AlCr in Pnma, neutral Cr vacancy (V(Cr)) (next to 10 Al and 4 Cr), 32 atoms per supercell
functional: PBEsol+DMFT
largest local d moment surviving at long times in the paramagnet: 0.811 μ_B
largest instantaneous d-electron local moment: 2.215 μ_B

CrGe2F6 in P-1, two-dimensional (2D) nanosheet, 2 layers thick
functional: PBEsol+DMFT
largest local d moment surviving at long times in the paramagnet: 3.934 μ_B
largest instantaneous d-electron local moment: 3.958 μ_B

In2Rh in Fm-3m
functional: PBEsol+DMFT
largest local d moment surviving at long times in the paramagnet: 0.050 μ_B
largest instantaneous d-electron local moment: 1.109 μ_B
quasi-particle mass in units of the bare band mass: 1.056

Al12Co in Im-3, (001) face, 3.7 Å thin film
functional: PBEsol+DMFT
largest local d moment surviving at long times in the paramagnet: 0.119 μ_B
largest instantaneous d-electron local moment: 1.389 μ_B
quasi-particle mass in units of the bare band mass: 1.057

Mg13Mn in C2/m, (100) surface, 12.3 Å film
functional: PBEsol+DMFT
remark: not the ground state
largest local d moment surviving at long times in the paramagnet: 3.263 μ_B
largest instantaneous d-electron local moment: 3.402 μ_B

GaNiSc2 in P4/mmm
functional: PBEsol+DMFT
largest local d moment surviving at long times in the paramagnet: 0.093 μ_B
largest instantaneous d-electron local moment: 1.030 μ_B
quasi-particle mass in units of the bare band mass: 1.133

Cr2Ti2C3 in C2/m, (001) face, 4.8 Å thin film
functional: PBEsol+DMFT
remark: doubtful: the result may owe much to the strain of another method's geometry
largest local d moment surviving at long times in the paramagnet: 0.604 μ_B
largest instantaneous d-electron local moment: 2.019 μ_B

Fe2Gd in Fd-3m
functional: PBEsol+DMFT
largest local d moment surviving at long times in the paramagnet: 1.178 μ_B
largest instantaneous d-electron local moment: 2.101 μ_B

CoPt2 in I4/mmm, (100) surface, 5.4 Å film
functional: PBEsol+DMFT
largest local d moment surviving at long times in the paramagnet: 1.821 μ_B
largest instantaneous d-electron local moment: 2.040 μ_B

AuTa, (101)-oriented film, approx. thickness: 12 Å, orientation: {111} (parent cubic basis), substitution: Nb for outermost Ta
functional: PBEsol+DMFT
largest local d moment surviving at long times in the paramagnet: 0.227 μ_B
largest instantaneous d-electron local moment: 1.815 μ_B
quasi-particle mass in units of the bare band mass: 1.087

CuNi in R-3m, (10-11) face, 6.4 Å thin film
functional: PBEsol+DMFT
largest local d moment surviving at long times in the paramagnet: 0.512 μ_B
largest instantaneous d-electron local moment: 1.027 μ_B
quasi-particle mass in units of the bare band mass: 3.063

In4AuNi2, (10-11)-oriented film, film thickness ~7 Å, plane indexed on the ordered lattice, Sn replacing the outermost In atoms
functional: PBEsol+DMFT
largest local d moment surviving at long times in the paramagnet: 0.057 μ_B
largest instantaneous d-electron local moment: 0.951 μ_B
quasi-particle mass in units of the bare band mass: 1.133

CuSr2P2O8 in C2/m, Ge dopant on a P site (Ge(P)), site fraction 1/4
functional: PBEsol+DMFT
remark: not the ground state
largest local d moment surviving at long times in the paramagnet: 0.494 μ_B
largest instantaneous d-electron local moment: 0.870 μ_B

WNbB in Cmcm, (001) face, 4.7 Å thin film
functional: PBEsol+DMFT
largest local d moment surviving at long times in the paramagnet: 0.064 μ_B
largest instantaneous d-electron local moment: 1.700 μ_B
quasi-particle mass in units of the bare band mass: 1.040

ZnCo2Y2 in P4/mbm, Li dopant on a Zn site (Li(Zn)), site fraction 1/6
functional: PBEsol+DMFT
largest local d moment surviving at long times in the paramagnet: 0.356 μ_B
largest instantaneous d-electron local moment: 1.457 μ_B

BaFeTeO6 in P312, (11-20) surface, 10.2 Å film
functional: PBEsol+DMFT
largest local d moment surviving at long times in the paramagnet: 3.868 μ_B
largest instantaneous d-electron local moment: 3.978 μ_B

beta-magnesium molybdate in C2/m, Pd dopant on a Mo site (Pd(Mo)) (site 2 of 2), site fraction 1/4
functional: PBEsol+DMFT
largest local d moment surviving at long times in the paramagnet: 0.019 μ_B
largest instantaneous d-electron local moment: 1.281 μ_B

triiron silicide in Fm-3m, Mo dopant on a Fe site (Mo(Fe)) (next to 4 Fe and 4 Si), x_Mo = 16.7%
functional: PBEsol+DMFT
largest local d moment surviving at long times in the paramagnet: 2.083 μ_B
largest instantaneous d-electron local moment: 2.435 μ_B

CuTiSb in I4/mmm, (001) face, 6.7 Å thin film
functional: PBEsol+DMFT
largest local d moment surviving at long times in the paramagnet: 0.441 μ_B
largest instantaneous d-electron local moment: 1.710 μ_B
quasi-particle mass in units of the bare band mass: 1.396

GaMn2Ta in P4/mmm
functional: PBEsol+DMFT
largest local d moment surviving at long times in the paramagnet: 1.220 μ_B
largest instantaneous d-electron local moment: 2.253 μ_B

L10 MnNi in P4/mmm
functional: PBEsol+DMFT
largest local d moment surviving at long times in the paramagnet: 3.531 μ_B
largest instantaneous d-electron local moment: 3.683 μ_B

CZSiS in Pmn21, Cr dopant on a Si site (Cr(Si)), site fraction 1/4
functional: PBEsol+DMFT
largest local d moment surviving at long times in the paramagnet: 2.370 μ_B
largest instantaneous d-electron local moment: 2.776 μ_B

Tl2CrFeF6 in I4/mmm
functional: PBEsol+DMFT
largest local d moment surviving at long times in the paramagnet: 3.923 μ_B
largest instantaneous d-electron local moment: 3.953 μ_B

Co4Pt5Ni in P4/mmm
functional: PBEsol+DMFT
largest local d moment surviving at long times in the paramagnet: 1.445 μ_B
largest instantaneous d-electron local moment: 1.870 μ_B